Within phonons at Γ and the response to a field (r2SCAN), Al2Si2O7 [C2/c] is found to have a relative permittivity εr (static, AMSET input) of 6.4 and an effective polar phonon energy of 92 meV.